{"formula": "Y₄RhNi", "sg": "#15", "xc": "DFT-PBEsol", "atomic volume [Å3/atom]": 23.9}
{"formula": "CaPd₂NiGa₄ (101̄0)", "sg": "#166", "case": "6.0 Å thick", "xc": "HISS", "remark": "doubtful: it includes the strain energy of another functional's geometry", "surface energy per unit area [J m-2]": 1.23}
{"formula": "MgNi₄P₂", "sg": "#166", "xc": "DFT-PBEsol", "electronic density of states near the Fermi level (within about 0.2 eV) [states/eV per atom]": 0.554}
{"formula": "Mg4Zn4S3O2SeTe2", "sg": "Pmm2", "xc": "MACE-MPA-0 (machine-learned potential)", "remark": "doubtful: the cell and its end members may not have kept one structure", "alloy formation enthalpy from the Pmm2 parent compounds Zn₈S₃O₂SeTe₂ and Mg₈S₃O₂SeTe₂ [meV atom⁻¹]": 8.047}
{"formula": "B₄CO₄", "sg": "#82", "xc": "hybrid DFT (HSE06)", "heat of formation [eV atom⁻¹]": -1.79}
{"formula": "TaPtS₂Se₂", "sg": "#8", "case": "two-dimensional crystal, 4L", "xc": "HSE06+D3(BJ)", "calculated E_gap [eV]": 0.00}
{"formula": "AuNiBi₂ (101̄0)", "sg": "#164", "case": "7.5 Å thick", "xc": "DFT (r2SCAN)", "mean nearest-neighbour (NN) spacing [angstrom]": 2.688, "slab thickness between the outermost nuclei [angstrom]": 6.115, "smallest interatomic separation [angstrom]": 2.668}
{"formula": "IrInO₄ (001)", "sg": "#13", "case": "10.6 Å thick", "xc": "DFT (r2SCAN)", "electronic density of states near the Fermi level (within about 0.2 eV) [states/eV per atom]": 0.638}
{"formula": "Ta₅VC₃", "sg": "#156", "case": "neutral missing Ta atom (site 1 of 5), periodic cell with 36 atoms", "xc": "PBEsol+DMFT", "maximum dynamically screened moment of a d shell in the paramagnetic state [μ_B]": 0.157, "maximum short-time (τ = 0) d-shell moment [μ_B]": 1.784}
{"formula": "HgZnS₂", "case": "slab model of the (112̄0) surface, thickness: approx. 8 Å, indexing: ordered cell", "xc": "DFT (r2SCAN)", "CBM depth below vacuum [eV]": 4.31}
{"formula": "CuRh₂O₄", "sg": "#227", "case": "substitutional S on the O site, 1 of 16 replaced", "xc": "DFT-PBEsol", "total spin magnetic moment of the cell [μ_B]": 0.000, "largest atomic spin magnetic moment [μ_B]": 0.000}
{"formula": "HfZrN₂ (112̄0)", "sg": "#187", "case": "6.3 Å thick", "xc": "DFT-PBEsol", "electronic density of states near the Fermi level (within about 0.2 eV) [states/eV per atom]": 0.594}
{"formula": "Ga₄Al₄Te₃Se₅", "sg": "#156", "case": "substitutional P on the Se site (site 2 of 5), 1 of 20 replaced", "xc": "HSE06+D3(BJ)", "calculated largest energy gap near the Fermi level [eV]": 1.169, "calculated energy gap between occupied and unoccupied states [eV]": 0.160}
{"formula": "SrInB₂O₆", "sg": "#148", "case": "substitutional Cd on the In site, 1 of 4 replaced", "xc": "DFT (r2SCAN)", "unit-cell parameter a [angstrom]": 5.014, "length of lattice vector c [angstrom]": 17.32, "mean dopant-site bond length (CN = 6) [angstrom]": 2.198, "volumetric strain based on volume per atom [%]": 0.532}
{"formula": "B2 rhodium aluminide", "sg": "#221", "case": "substitutional Ru on the Al site, 3.12% Ru substitution", "xc": "DFT (r2SCAN)", "electronic density of states near the Fermi level (within about 0.4 eV) [states/eV per atom]": 0.358}
{"formula": "HfZr3VN5", "sg": "I4mm", "case": "(110) surface, 6.7 Å film", "xc": "hybrid DFT (HSE06)", "remark": "not the ground state", "calculated E_gap [eV]": 0.00}